DFT results

AlBAs2 [P-4m2]; rMGGAC; calculated band gap 1.28 eV